First-principles data

In2GaAlN4 (P3m1) / r2SCAN+D3(BJ) (remark: doubtful: it includes the strain energy of another functional's geometry) / ΔH$_f$ -0.58 eV atom⁻¹
NbRu$_2$Al (P4/mmm) / PBE (remark: doubtful: it includes the strain energy of another functional's geometry) / ΔH$_f$ -0.55 eV atom⁻¹
InAlS$_3$ (R3c) / PBE / ΔH$_f$ -0.74 eV atom⁻¹
ordered ZnS$_{0.5}$Se$_{0.25}$Te$_{0.25}$ (P3m1), P3m1-ordered, unlike-pair fraction 10% / PBEsol (remark: doubtful: it includes the strain energy of another functional's geometry) / ΔH$_f$ -0.59 eV atom⁻¹
KLaHf$_2$O$_6$ (I$\bar{4}$2m) / LAK / ΔH$_f$ -3.67 eV atom⁻¹
Ir$_2$CoNi$_5$Si$_8$ (Pm) / MACE-MPA-0 (machine-learned potential) / ΔH$_f$ -0.56 eV atom⁻¹
CdPtAgGa (F$\bar{4}$3m) / MACE-MPA-0 (machine-learned potential) / ΔH$_f$ -0.12 eV atom⁻¹
Mn6CdGaC2 (P4/mmm) / PBE / ΔH$_f$ -0.07 eV atom⁻¹
ordered AgTa$_{0.5}$Nb$_{0.5}$O$_3$ (C2) / PBEsol / ΔH$_f$ -1.97 eV atom⁻¹
ordered Ti$_{0.5}$Zr$_{0.5}$O$_2$ (Cmmm) / PBEsol / ΔH$_f$ -3.26 eV atom⁻¹ [experiment: ZrTiO4 (Pbcn): formation enthalpy = -2024.1 kJ/mol (298 K)]
ordered Cd$_3$As$_{1.5}$P$_{0.5}$ (R$\bar{3}$m) / PET-MAD-S 1.6 (machine-learned potential) / ΔH$_f$ 0.02 eV atom⁻¹
BaSrIrO$_4$ (I4mm) / LDA (remark: doubtful: it includes the strain energy of another functional's geometry) / ΔH$_f$ -2.36 eV atom⁻¹
YTi$_3$N$_4$ (Pm$\bar{3}$m) / rSCAN (remark: doubtful: it includes the strain energy of another functional's geometry) / ΔH$_f$ -1.74 eV atom⁻¹
Ca3Ag3P2Bi (P-6) / PBE+D3 (remark: doubtful: it includes the strain energy of another functional's geometry) / ΔH$_f$ -0.76 eV atom⁻¹
LiCu (Pm-3m) / PBEsol / ΔH$_f$ 0.08 eV atom⁻¹
TaCu (R$\bar{3}$m) / r2SCAN+rVV10 (remark: doubtful: it includes the strain energy of another functional's geometry) / ΔH$_f$ 0.33 eV atom⁻¹
Zr3SnO8 (Immm) / r2SCAN / ΔH$_f$ -3.21 eV atom⁻¹
ordered Ga$_{0.5}$Al$_{0.5}$As (P3m1) / MACE-MPA-0 (machine-learned potential) / ΔH$_f$ -0.42 eV atom⁻¹
BiSbSe2Te, sheet / PBEsol / ΔH$_f$ -0.19 eV atom⁻¹
LiTa$_3$O$_8$ (Pmmn) / SevenNet-l3i5 (machine-learned potential) / ΔH$_f$ -2.73 eV atom⁻¹
ordered MoSe$_{0.25}$Te$_{1.75}$ (Pm) / vdW-DF-C09 (remark: doubtful: it includes the strain energy of another functional's geometry) / ΔH$_f$ -0.25 eV atom⁻¹
Au$_2$In$_2$SnSb (Pmm2) / PW91 (remark: doubtful: it includes the strain energy of another functional's geometry) / ΔH$_f$ -0.13 eV atom⁻¹
ordered Ge$_{0.5}$Sn$_{0.5}$C (P$\bar{6}$m2) / r2SCAN+rVV10 / ΔH$_f$ 1.17 eV atom⁻¹
Ca$_4$BiI$_5$ (I4/mmm) / revPBE+D3(BJ) (remark: doubtful: it includes the strain energy of another functional's geometry) / ΔH$_f$ -1.64 eV atom⁻¹